Computed values

At the AM05 level, Li2RhGaO4 [No. 164] shows a volume of 11 Å³ per atom. At the DFT (PBE) level, Mg2STe [No. 156] (at 1.5 GPa) shows a volume of 27 Å³ per atom.